[r2SCAN+rVV10] β-Ga2O3 (010) surface without adsorbates, surface O atom (bonded to 2 Ga, and to Al of the adsorbate; level with the adsorbate-free surface's top heavy atom) beside reacted AlMe2Cl (split into CH3AlCl (on Ga and O) and CH3 (on Ga)), coverage 0.73 per nm² (remark: the surface is metastable, as it has a lower form; other products may be lower): shortest bond length O-Ga = 1.90 Å, longest bond length O-Ga = 1.95 Å, bond length O-Al (to the adsorbate) = 1.76 Å